The etch step (*Si)GeH2Cl + HCl(g) → *SiH + GeH2Cl2(g) (HCl breaking the last Ge-Si back bond) on Si(111) surface with each topmost Si atom bonded to one H atom (1.15 nm² surface cell) was studied in rev-vdW-DF2//r2SCAN+rVV10 (remark: r2SCAN+rVV10 missed its lab check on barriers), where its activation barrier (from the adsorbed state) equals 1.76 eV, its transition-state energy (relative to the separated reactants) equals 1.49 eV and its reverse barrier (from the adsorbed products) equals 1.83 eV.